With HSE06-D3(BJ)//r²SCAN+rVV10 with a CCSD(T) cluster correction, we obtain for the etch step (*CH2)(*O)2SiF + H(g) → (*CH2)(*O)SiHF + *O• (H• breaking the Si-O back bond, from the Si side; CH2 in place of one of the site's O neighbours) on low-cristobalite SiO2(101) carrying 4.9 single silanol (≡Si–OH) sites per nm² (in-plane cell area of 1.63 nm²) (remark: not checked against measurements) an adsorption energy before reaction (negative if bound) of -0.02 eV and a reaction energy (from the separated reactants to the product) of 2.18 eV.